formula	symmetry	case	method	remark	isotropic hyperfine parameter a(⁶⁹Ga) [MHz]	⁶⁹Ga anisotropic hyperfine parameter b (A∥ = a + 2b) [MHz]
wurtzite GaN	P63mc	Al on Ga's site next to B on Ga's site, charge +1, spin 1/2, about Cs symmetry, nucleus: Ga with 4 N at 1.93 to 2.05 Å, 5.23 Å from the atom with the most spin, mean of 2 alike	HSE	the isotropic part lacks core polarization	-6.88	0.96
beta-Ga2O3	-	fluorine-iron pair (F_O–Fe_Ga), charge 0, spin 2, on the O site with 3 Ga at a mean 1.91 Å and the Ga site with 6 O at a mean 2.00 Å, about C1 symmetry, nucleus: Ga with 4 O at 1.82 to 1.87 Å, 3.3 Å from the atom with the most spin	DD-PBE0 on HSE06 geometries	the isotropic part lacks core polarization	7.40	0.61